Computed values

When O12Se2TlV3 [P63] is calculated with r2SCAN+rVV10, the E_hull is 0.0 meV atom⁻¹, the E_coh is 5.01 eV atom⁻¹, the D_calc is 4.82 g/cm^3 and the energy of formation including the spin-orbit interaction is -1.844 eV atom⁻¹.
When Au3Ca2PtSn4 [P-4m2] is calculated with r²SCAN, the width of the photon-energy range with hyperbolic dispersion is 0.00 eV and the avg. Im ε_inter for λ from 800 to 2500 nm is 29.
When Y2RhPtAl4 [Amm2] is calculated with r²SCAN, the density of states at the Fermi energy is 0.56 per eV per atom.
We ran r²SCAN on Ag2CaInS4 [I-42m] and found that its distance between the nearest indium and sulfur atoms is 2.49 Å, its distance between the nearest silver and sulfur atoms is 2.53 Å and its distance between the nearest calcium and sulfur atoms is 2.87 Å.
We ran r²SCAN on MgRh6Ge4 [P-6m2] and found that its main component Vzz of the EFG tensor at Mg is -0.47 ×10²¹ V/m², its electric field gradient asymmetry η at the magnesium nucleus is 0.00, its size of the Mg NMR quadrupolar coupling CQ is 2.27 MHz and its frequency of the uppermost Mg NQR line is 0.681 MHz.
We ran r²SCAN on CrIrPtV [Pmmm] and found that its density of states at the Fermi energy is 0.76 per eV per atom.
When ordered Ga0.5Al1.5O3 [R-3] is calculated with r²SCAN, the mn* parallel to the (001) plane is 0.39 m_0 and the electron effective mass along the c axis is 0.41 m_0.
We ran r²SCAN on La5Ru [C2/m] and found that its bulk modulus B is 24 GPa.
When O9Re2Sr3 [R-3m] is calculated with r²SCAN, the distance between the nearest rhenium and oxygen atoms is 1.83 Å and the distance between the nearest strontium and oxygen atoms is 2.60 Å.
We ran r²SCAN on Rb2UOs3O12 [C2] and found that its elastic tensor component C44 is 52.5 GPa, its elastic tensor component C55 is 54.5 GPa, its elastic tensor component C66 is 80.8 GPa, its elastic tensor component C15 is -4.9 GPa, its elastic tensor component C25 is 8.3 GPa and its elastic tensor component C35 is 1.3 GPa.
When CuHf6Pd [I4/mmm] is calculated with r²SCAN, the enthalpy of formation is -0.21 eV atom⁻¹.
When BaYCuSi3 [Fmmm] is calculated with r²SCAN, the cell volume per atom is 21.9 Å³ per atom.